Q: What does HSE12s give for MgScInZn (No. 47) (remark: without LO-TO splitting)?
A: The ω$_{max}$(Γ) is 266 1/cm.

Task: estimate the r²SCAN result for Sn4S7Se (R3m) (at 1.5 GPa).
Answer: relative volume change -3.139 %

Task: estimate the PBEsol result for BaMgSe$_{2}$ (No. 63).
Answer: electron effective mass 0.44 m_0

Q: What does HISS give for MgCdSi$_{2}$P$_{4}$ (No. 82)?
A: The electron effective mass is 0.35 m_0.